compound, space group, case, method, remark, length of the most stretched Cu–Be bond at 22.5% tensile strain [angstrom], length of the most stretched Cu–Be bond at 25% tensile strain [angstrom]
cubic CuBe, Pm3̄m, "in tension along [110], other stresses relaxed", r2SCAN, past the first instability in r2SCAN, 2.623, 2.661